rutile TiO2 with 2 Sc for Ti and 1 O vacancy in 8 formula units, lowest arrangement found, (110) film at +2% biaxial strain, space group Cm, the ideal rutile cell's axes a ≤ b, single domain at 0 K and fixed strain by DFT-PBEsol (remark: the same calculation in r2SCAN+rVV10 missed its lab check; functionals disagree on whether it's polar; for one orientation of the dopants; the cell is polar, so this may be a frozen ferroelectric's response; undoped rutile TiO2 comes out much too soft) → mean zero-frequency dielectric permittivity ε(0) 105, total (electronic + ionic) out-of-plane dielectric constant 23.8, static relative permittivity along the a axis 125, static dielectric tensor component ε_bb 129, ε_c(0) 60.5
tetragonal (P42/nmc) ZrO2 with In on 6.25% of the cation sites and Nb on 6.25% of the cation sites, stress-free, one quasi-random Zr28In2Nb2O64 cell by hybrid DFT (HSE06) (remark: the same calculation in r2SCAN+rVV10 missed its lab check) → average low-frequency dielectric constant at constant strain 62.1, smallest eigenvalue of the static ε_r tensor at zero strain change 18.5, intermediate principal low-frequency dielectric constant at constant strain, ionic plus electronic 78.4, maximum principal value of the clamped static dielectric tensor (constant strain) 89.4
monoclinic (P21/c) ZrO2, clamped to the polar phase's (111) plane at +2% biaxial strain, in its own lowest orientation by DFT-PBEsol (remark: not checked against measurements) → average low-frequency dielectric constant at constant strain 22.2, static ε_zz at fixed strain, z along the film normal, the long axis at about 55° and the twofold axis at about 55° to z, and z within the obtuse angle 22.8, orientationally averaged ε_∞ 5.49, smallest eigenvalue of the static ε_r tensor at zero strain change 18.4, intermediate principal low-frequency dielectric constant at constant strain, ionic plus electronic 23.5, maximum principal value of the clamped static dielectric tensor (constant strain) 24.6
monoclinic (P21/c) HfO2 with V on 6.25% of cation sites and N on 3.12% of anion sites, cell and ions relaxed to zero stress, single Hf30V2O62N2 SQS cell by DFT (r2SCAN) → average low-frequency dielectric constant at constant strain 18.7, smallest eigenvalue of the static ε_r tensor at zero strain change 16.0, intermediate principal low-frequency dielectric constant at constant strain, ionic plus electronic 19.9, maximum principal value of the clamped static dielectric tensor (constant strain) 20.2
polar orthorhombic Hf0.5Zr0.5O2 with both Sn substitution (6.25% of cation sites) and uncompensated O-site vacancies (3.12% of O sites), cell and ions relaxed to zero stress, single Hf15Zr15Sn2O62 SQS cell by DFT-PBEsol (remark: not checked against measurements) → average low-frequency dielectric constant at constant strain 25.3, orientationally averaged ε_∞ 5.54, long-axis (a) static dielectric constant, strain-clamped 22.6, ε_22^S (static) 26.9, polar-axis (c) static dielectric constant, strain-clamped 26.3
polar orthorhombic (Pca21) HfO2 with Sc on 6.25% of the cation sites and compensating vacancies on 1.56% of the O sites, (001) film at -1% biaxial strain, one quasi-random Hf30Sc2O63 cell by DFT-PBEsol (remark: not checked against measurements) → average low-frequency dielectric constant at constant strain 21.3, ε_⊥ (static, normal to the film plane, fixed strain) 22.2, orientationally averaged ε_∞ 5.10, long-axis (a) static dielectric constant, strain-clamped 19.0, ε_22^S (static) 22.7, polar-axis (c) static dielectric constant, strain-clamped 22.2
Sc/Ta co-substituted Pca2₁ HfO2 (Sc on 12.5% of cation sites, Ta on 12.5% of cation sites), cell and ions relaxed to zero stress, single Hf24Sc4Ta4O64 SQS cell by hybrid DFT (HSE06) → average low-frequency dielectric constant at constant strain 22.1, long-axis (a) static dielectric constant, strain-clamped 19.4, ε_22^S (static) 23.9, polar-axis (c) static dielectric constant, strain-clamped 22.8
periodic anatase TiO2/GeO2 (001) heterostructure, 2 and 2 cation planes in turn, stress-free, space group P21/m, the ideal anatase cell's axes a ≤ b, single domain at 0 K and fixed strain by r2SCAN+rVV10 with PBEsol's Born charges and ε∞ (remark: this method missed its lab check) → mean zero-frequency dielectric permittivity ε(0) 19.9, static dielectric constant perpendicular to the layers 12.8, static relative permittivity along the a axis 19.9, static dielectric tensor component ε_bb 27.0, ε_c(0) 12.8
monoclinic P21/c ZrO2 with 12.5% cation-site Cr doping and 3.12% of O sites vacant for charge compensation, cell and ions relaxed to zero stress, single Zr28Cr4O62 SQS cell by DFT (r2SCAN) → average low-frequency dielectric constant at constant strain 19.3, smallest eigenvalue of the static ε_r tensor at zero strain change 16.3, intermediate principal low-frequency dielectric constant at constant strain, ionic plus electronic 20.1, maximum principal value of the clamped static dielectric tensor (constant strain) 21.6
tetragonal (P42/nmc) Hf0.5Zr0.5O2 with N on 1.56% of the anion sites and F on 1.56% of the anion sites, cell and ions relaxed to zero stress, single Hf16Zr16O62NF SQS cell by r2SCAN+rVV10 (remark: this method missed its lab check; functionals disagree widely) → average low-frequency dielectric constant at constant strain 61.6, smallest eigenvalue of the static ε_r tensor at zero strain change 18.5, intermediate principal low-frequency dielectric constant at constant strain, ionic plus electronic 70.5, maximum principal value of the clamped static dielectric tensor (constant strain) 95.7
tetragonal (P42/nmc) Hf0.5Zr0.5O2 doped with 18.8 at.% Ce (cation basis), cell and ions relaxed to zero stress, single Hf13Zr13Ce6O64 SQS cell by DFT-PBEsol (remark: the same calculation in r2SCAN+rVV10 missed its lab check; the tetragonal cell is distorted, and is tetragonal only on average) → average low-frequency dielectric constant at constant strain 35.7, smallest eigenvalue of the static ε_r tensor at zero strain change 28.0, intermediate principal low-frequency dielectric constant at constant strain, ionic plus electronic 33.8, maximum principal value of the clamped static dielectric tensor (constant strain) 45.2
P42/nmc tetragonal HfO2:N (6.25% of anion sites) with charge-compensating V_O (3.12% of O sites), unstrained Hf32O58N4 supercell by DFT (LDA) (remark: the same calculation in r2SCAN+rVV10 missed its lab check; the tetragonal cell is distorted, and is tetragonal only on average) → average low-frequency dielectric constant at constant strain 32.7, smallest eigenvalue of the static ε_r tensor at zero strain change 22.4, intermediate principal low-frequency dielectric constant at constant strain, ionic plus electronic 34.8, maximum principal value of the clamped static dielectric tensor (constant strain) 41.1
tetragonal (P42/nmc) Hf0.5Zr0.5O2 doped with 18.8 at.% Ti (cation basis), cell and ions relaxed to zero stress, single Hf13Zr13Ti6O64 SQS cell by DFT (r2SCAN) (remark: the same calculation in r2SCAN+rVV10 missed its lab check; the tetragonal cell is distorted, and is tetragonal only on average; the cell is held, and may deform if free) → average low-frequency dielectric constant at constant strain 42.3, smallest eigenvalue of the static ε_r tensor at zero strain change 19.9, intermediate principal low-frequency dielectric constant at constant strain, ionic plus electronic 33.5, maximum principal value of the clamped static dielectric tensor (constant strain) 73.6
monoclinic P21/c Hf0.5Zr0.5O2 with 12.5% cation-site La doping and 3.12% of O sites vacant for charge compensation, in-plane lattice fixed to the polar phase's (001) plane at 0% biaxial strain, most stable orientation of this phase, one Hf14Zr14La4O62 special quasirandom structure by DFT (LDA) (remark: not checked against measurements) → average low-frequency dielectric constant at constant strain 19.2, clamped static out-of-plane κ for the long axis along the film normal and the 2-fold axis in the film plane 16.8, orientationally averaged ε_∞ 5.07, smallest eigenvalue of the static ε_r tensor at zero strain change 16.7, intermediate principal low-frequency dielectric constant at constant strain, ionic plus electronic 19.9, maximum principal value of the clamped static dielectric tensor (constant strain) 20.9
Be-alloyed rock-salt MgO containing 3 Be in place of Mg per 16 formula units, most stable configuration found, fully relaxed cell, monoclinic Cm, pseudocubic a ≤ b ≤ c, monodomain, constant strain, T = 0 K by DFT (LDA) (remark: the same calculation in r2SCAN+rVV10 missed its lab check; r2SCAN+rVV10 misses the rise in permittivity seen in real (Be,Mg)O films) → mean zero-frequency dielectric permittivity ε(0) 9.17, static relative permittivity along the a axis 9.19, static dielectric tensor component ε_bb 9.16, ε_c(0) 9.16
monoclinic P21/c ZrO2 with 3.12% cation-site Ba doping and 1.56% of O sites vacant for charge compensation, in-plane lattice fixed to the polar phase's (001) plane at -3% biaxial strain, most stable orientation of this phase, one Zr31BaO63 special quasirandom structure by DFT (r2SCAN) (remark: not checked against measurements) → average low-frequency dielectric constant at constant strain 19.2, clamped static out-of-plane κ for the long axis along the film normal and the 2-fold axis in the film plane 16.9, orientationally averaged ε_∞ 4.88, smallest eigenvalue of the static ε_r tensor at zero strain change 16.5, intermediate principal low-frequency dielectric constant at constant strain, ionic plus electronic 20.3, maximum principal value of the clamped static dielectric tensor (constant strain) 20.9
charge-compensated Ca-doped tetragonal ZrO2 (P42/nmc) with Ca on 3.12% of cation sites and vacancies on 1.56% of O sites, in-plane lattice fixed to the polar phase's (111) plane at -3% biaxial strain, most stable orientation of this phase, one Zr31CaO63 special quasirandom structure by DFT (LDA) (remark: the same calculation in r2SCAN+rVV10 missed its lab check) → average low-frequency dielectric constant at constant strain 31.3, zero-frequency out-of-plane permittivity, strain-clamped, with the fourfold axis roughly 55° from the film normal 36.3, smallest eigenvalue of the static ε_r tensor at zero strain change 20.2, intermediate principal low-frequency dielectric constant at constant strain, ionic plus electronic 33.5, maximum principal value of the clamped static dielectric tensor (constant strain) 40.2
polar orthorhombic Hf0.5Zr0.5O2 (space group 29) with cation-site Al at 6.25% and compensating O vacancies on 1.56% of the O sublattice, (111) film, ε_xx = ε_yy = +1%, single SQS cell (Hf15Zr15Al2O63) by DFT (r2SCAN) (remark: not checked against measurements) → average low-frequency dielectric constant at constant strain 26.8, ε_⊥ (static, normal to the film plane, fixed strain) 27.9, orientationally averaged ε_∞ 4.75, long-axis (a) static dielectric constant, strain-clamped 20.9, ε_22^S (static) 28.8, polar-axis (c) static dielectric constant, strain-clamped 30.7
tetragonal (P42/nmc) ZrO2 doped with 6.25 at.% Ce (cation basis), cell and ions relaxed to zero stress, single Zr30Ce2O64 SQS cell by DFT (LDA) (remark: the same calculation in r2SCAN+rVV10 missed its lab check) → average low-frequency dielectric constant at constant strain 38.8, smallest eigenvalue of the static ε_r tensor at zero strain change 22.0, intermediate principal low-frequency dielectric constant at constant strain, ionic plus electronic 45.6, maximum principal value of the clamped static dielectric tensor (constant strain) 48.8
lanthanum- and scandium-doped Pca2_1 HfO2 with the two dopants on 3.12% and 3.12% of the cation sites respectively and 1.56% of the O sites vacant for charge compensation, cell and ions relaxed to zero stress, single Hf30LaScO63 SQS cell by DFT-PBEsol → average low-frequency dielectric constant at constant strain 22.8, long-axis (a) static dielectric constant, strain-clamped 20.6, ε_22^S (static) 24.3, polar-axis (c) static dielectric constant, strain-clamped 23.5
monoclinic P21/c ZrO2 with 6.25% cation-site Ba doping and 3.12% of O sites vacant for charge compensation, in-plane lattice fixed to the polar phase's (001) plane at -2% biaxial strain, most stable orientation of this phase, one Zr30Ba2O62 special quasirandom structure by DFT (LDA) (remark: not checked against measurements) → average low-frequency dielectric constant at constant strain 19.1, clamped static out-of-plane κ for the long axis along the film normal and the 2-fold axis in the film plane 16.8, orientationally averaged ε_∞ 5.31, smallest eigenvalue of the static ε_r tensor at zero strain change 16.4, intermediate principal low-frequency dielectric constant at constant strain, ionic plus electronic 20.0, maximum principal value of the clamped static dielectric tensor (constant strain) 20.9
monoclinic (P21/c) ZrO2 with Al on 12.5% of the cation sites and compensating vacancies on 3.12% of the O sites, with the dopants filling adjacent cation planes in turn, normal to the polar phase's a axis, unstrained Zr28Al4O62 supercell by hybrid DFT (HSE06) → average low-frequency dielectric constant at constant strain 18.8, smallest eigenvalue of the static ε_r tensor at zero strain change 15.5, intermediate principal low-frequency dielectric constant at constant strain, ionic plus electronic 19.8, maximum principal value of the clamped static dielectric tensor (constant strain) 21.1
tetragonal HfO2 (P42/nmc) with cation sites 6.25% occupied by Sc and O sites 1.56% vacant for compensation and 3.12% vacant uncompensated, cell and ions relaxed to zero stress, single Hf30Sc2O61 SQS cell by r2SCAN+rVV10 (remark: this method missed its lab check; the tetragonal cell is distorted, and is tetragonal only on average) → average low-frequency dielectric constant at constant strain 26.7, smallest eigenvalue of the static ε_r tensor at zero strain change 20.0, intermediate principal low-frequency dielectric constant at constant strain, ionic plus electronic 27.3, maximum principal value of the clamped static dielectric tensor (constant strain) 32.9
monoclinic (P21/c) ZrO2 with C on 12.5% of the cation sites, stress-free, one quasi-random Zr28C4O64 cell by r2SCAN+rVV10 → average low-frequency dielectric constant at constant strain 16.7, smallest eigenvalue of the static ε_r tensor at zero strain change 15.7, intermediate principal low-frequency dielectric constant at constant strain, ionic plus electronic 16.5, maximum principal value of the clamped static dielectric tensor (constant strain) 17.9